DFT results

Compound & Space group & Case & Functional & Remark & Dilute-limit defect resistivity per at.% [μΩ cm per at.%] \\
\hline
cubic cobalt disilicide & No. 225 & added Pt atom, kick-out configuration on an Co site & r²SCAN + defect scattering theory & not checked against measurements; less reliable, as a host atom has left its site; probably only metastable against splitting into two defects & 8.77 \\